compound  theory  remark  log10(k_rev/s⁻¹) at 300 °C, per site at unit coverages
reaction Rh(cyclo[CCH2CH2CHCHCH2CH2CH])(Cp)* → Rh(Cp)* + cyclo[CCH2CH2CHCHCH2CH2CH]* on Rh(100)  harmonic transition-state theory on RPBE//rev-vdW-DF2  the barrier may be too low, as DFT didn't follow the whole path; the barrier may be far too high, as the path may not begin at the reactant's lowest pose  0.3